First-principles data

single Pb adatom on clean InP(110)
functional: transition-state theory on rev-vdW-DF2 with r²SCAN+rVV10's prefactor
remark: the same calculation in r2SCAN+rVV10 missed its lab check on barriers
rate per path of hopping in the second easiest direction (25 °C): 6.3e-05 s⁻¹
rate per path of hopping in the second easiest direction (100 °C): 0.12 s⁻¹
rate per path of hopping in the second easiest direction (250 °C): 690 s⁻¹
rate per path of hopping in the second easiest direction (400 °C): 83000 s⁻¹

Ca+Mo co-substituted ZrO2 with the tetragonal P42/nmc structure (cation-site fractions: 6.25% Ca, 6.25% Mo), fully relaxed Zr28Ca2Mo2O64 supercell, one special quasi-random structure
functional: LDA
remark: not checked against measurements
shortest edge of the pseudocubic cell: 5.038 Å
middle edge of the pseudocubic cell: 5.084 Å
longest edge of the pseudocubic cell: 5.098 Å

α-cristobalite SiO2(101) with 4.9 single silanols per nm², C atom (in C10H18HfNO; bonded to 3 H and C; one of 2 alike) of the adsorbed product of the step O-Hf(C5H5)(NMe2)2* + iPrOH → O-Hf(C5H5)(NMe2)(OiPr)* + HNMe2 (earlier: HfCp(NMe2)3 binds at O-H and loses NMe2 as HNMe2), coverage 0.61 per nm²
functional: HSE06 ΔSCF on r²SCAN+rVV10 geometries
remark: not checked against measurements; the product may have lower forms
core-level C 1s binding-energy shift (relative to C bonded to 3 H and C in gaseous iPrOH, a mean over 2 such atoms): -0.61 eV

Si in place of Hf paired with a vacancy of O at the 180° domain wall on (100) in polar orthorhombic (Pca21) HfO2, with the tetragonal pattern reversed and the polar layers in register, charge 0, defect at (0, 0, 0) and (0.25, -0.25, 0.25) of the non-polar parent's cell, 3-fold O site, one defect per 51 Å² of wall, wall moving with oxygen crossing the cation plane
functional: r²SCAN on r²SCAN+rVV10 geometries
remark: not checked against measurements; the defect partly reverses its neighbours; a well on the path isn't counted
highest overall climb for the wall to pass the defect (easier direction): 0.916 eV
highest overall climb for the wall to pass the defect (harder direction): 1.454 eV

single In adatom on the Cu(110) surface
functional: transition-state theory on r²SCAN+rVV10
remark: this method missed its lab check on barriers
rate per path of hopping in the second easiest direction (25 °C): 2.0 s⁻¹
rate per path of hopping in the second easiest direction (100 °C): 550 s⁻¹
rate per path of hopping in the second easiest direction (250 °C): 330000 s⁻¹
rate per path of hopping in the second easiest direction (400 °C): 1.1e+07 s⁻¹

SiF4 + (CH3)2NNH2 → SiF3NHN(CH3)2 + HF (gas-phase protonolysis)
functional: ωB97X-D3(BJ)
activation entropy at 298 K and 1 bar (from separated reactants, singlet path): -162.4 J/(mol K)
zero-point contribution to the activation enthalpy (from separated reactants, singlet path): -5.7 kJ/mol

gallium arsenide, point defect Ta(i), charge +2, spin 3/2, about Td symmetry, nucleus: Ga with 4 As at 2.44 to 2.47 Å, 6.22 Å from the atom with the most spin, mean of 12 alike
functional: DD-PBE0 on HSE06 geometries
net spin on the atom (in its Voronoi cell): 0.002 electrons

reaction CH3CH2OH* → CH2CH2OH* + H* on Rh(111) precovered with 1.3 hfac per nm², 1.57 nm² cell, hfac: hexafluoroacetylacetonate
functional: harmonic transition-state theory on rev-vdW-DF2
remark: this method missed its lab check on clean surfaces' barriers; any barrier to entering the layer is left out
log10 of the reaction probability per collision from the gas (300 °C, if the layer doesn't block it): -0.1

Ni2Al3 (P-3m1), interstitial I, another low site, I next to 6 Al and 4 Ni, host Al/Ni displaced off the lattice sites, 0.71 Å from the nearest ideal Al site
functional: r²SCAN+rVV10 on rescaled r²SCAN geometries
remark: not checked against measurements; the lowest interstitial has a host atom off its site, which may take a high barrier to reach
relative energy (above r2SCAN's most stable site, which has I next to 6 Ni and 6 Al, host Al displaced off the lattice sites; without zero-point energy): 0.19 eV

bixbyite indium oxide (Ia-3, No. 206), N(O)-V(In) pair, charge 0, spin 1, on the In site with 6 O at a mean 2.19 Å, about C1 symmetry, nucleus: O with 4 In at 2.17 to 2.22 Å, 2.91 Å from the atom with the most spin
functional: DD-PBE0 on HSE06 geometries
isotropic ¹⁷O hyperfine coupling a: -7.18 MHz
axial ¹⁷O hyperfine coupling b (A∥ = a + 2b): -1.58 MHz
net spin on the atom (in its Voronoi cell): 0.029 electrons

SiO2/Si0.75Ge0.25(001) stack with the Si0.75Ge0.25 coherently strained to silicon, Si atom (bonded to 1 H at 1.50 Å and 4 O at 1.68 to 1.76 Å; bonded to the added H; 3.3 Å into the amorphous SiO2 from the interface) at interstitial H (charge -1; 4.5 Å into the amorphous SiO2 from the interface) in a stack
functional: PBEsol ΔSCF on HSE06 geometries
remark: atoms' shifts narrowly missed their lab check; one small model of the interface; the alloy is an ordered stand-in; the frozen core made Si's shifts 12% too large in test molecules; includes this model's interface dipole
core-level Si 2p binding-energy shift (relative to the mean line inside the Si0.75Ge0.25 without the defect): 1.57 eV
initial-state part of the Si 2p shift (relative to the mean line inside the Si0.75Ge0.25 without the defect): -0.36 eV
final-state (screening) part of the Si 2p shift (relative to the mean line inside the Si0.75Ge0.25 without the defect): 1.93 eV

fluorine-terminated diamond(100) (2×1), a single F on every dimer atom, etch step (*C)2CF2 + H(g) → (*C)CHF2 + *C• (H• breaking the C-C back bond; once the site has reacted with 1 F2), 1.01 nm² surface cell
functional: ωB97M-V//r²SCAN+rVV10
remark: r2SCAN+rVV10 missed its lab check on barriers; semilocal DFT tends to lower or remove radicals' barriers
activation barrier (from the adsorbed state): 1.77 eV
transition-state energy (relative to the separated reactants): 1.78 eV
reverse barrier: 3.83 eV
overall barrier (largest rise from any state to a later one): 1.78 eV